Simulation summary

Within PET-OMAD-S (machine-learned potential), monoclinic BiO₃Sc in Cc (+3% biaxial strain parallel to (001)) is found to have an energy relative to the unstrained cell of 9.669 meV/atom and a mean in-plane stress, positive in tension of 3.611 GPa.

Within rVV10, orthorhombic BN in Fmm2 (under +1.5% shear between [100] and [010]) is found to have an energy relative to the unstrained cell of 0.066 meV/atom and a shear stress of 0.153 GPa.

MgZnSe2 in P-4m2 (+2.25% biaxial strain in the (001) plane, other dimensions held) was studied in r2SCAN, where its energy relative to the unstrained cell equals 8.639 meV/atom and its mean in-plane stress, positive in tension equals 2.513 GPa.

Within PBEsol+D3(BJ), Ba2HfSe4 in I4/mmm (+1.5% biaxial strain in the (001) plane) is found to have an energy relative to the unstrained cell of 5.232 meV/atom and a mean in-plane stress, positive in tension of 1.839 GPa.

α-NaFeO2-type HfN₂Sr (+2% biaxial strain parallel to (0001)) was studied in CHGNet 0.3.0 (machine-learned potential), where its energy relative to the unstrained cell equals 10.25 meV/atom and its mean in-plane stress, positive in tension equals 5.574 GPa.

Within LDA+SOC, tetragonal Li₂O₄PTl in I-42m (under uniaxial strain of -1.5% in the [100] direction, other dimensions fixed) is found to have an energy relative to the unstrained cell of 0.950 meV/atom and a uniaxial stress, positive in tension of -1.753 GPa.

Within MS0, GaAlPSb in Pmm2 (+2% biaxial strain in the (010) plane) is found to have an energy relative to the unstrained cell of 10.91 meV/atom and a mean in-plane stress, positive in tension of 3.207 GPa.

Within GFN1-xTB (tight binding), Be4Te3Se in Amm2 (+1% biaxial strain in the (010) plane) is found to have an energy relative to the unstrained cell of 2.119 meV/atom and a mean in-plane stress, positive in tension of 1.560 GPa.

monoclinic AlGa₂P₂Sb in Cm (-1% biaxial strain parallel to (100)) was studied in AM05, where its energy relative to the unstrained cell equals 2.230 meV/atom and its mean in-plane stress, positive in tension equals -1.554 GPa.

monoclinic AsAu₂O₈P in C2 (uniaxially strained by +1.2% along [010]) was studied in PET-OMat-S (machine-learned potential) (remark: doubtful: it relaxed to a cell whose proportions differ from the given one's by over 8%), where its energy relative to the unstrained cell equals 0.040 meV/atom and its uniaxial stress, positive in tension equals 0.077 GPa.

Within PET-OMAD-S (machine-learned potential), α-Pt₂Si (+2.4% biaxial (100) strain at constant perpendicular cell length) (remark: doubtful) is found to have an energy relative to the unstrained cell of 24.28 meV/atom and a mean in-plane stress, positive in tension of 9.914 GPa.

Within r²SCAN+D3(BJ)-ATM, rhombohedral Ga₃In₂P₄Sb in R3m (+1.6% biaxial strain parallel to (0001)) is found to have an energy relative to the unstrained cell of 5.742 meV/atom and a mean in-plane stress, positive in tension of 2.347 GPa.